compound; symmetry; method; modulus of rigidity [GPa]; modulus of elasticity [GPa]
PtBa; No. 63; r2SCAN meta-GGA; 18; 48
Ti3AlN; Cmcm; r2SCAN meta-GGA; 111; 268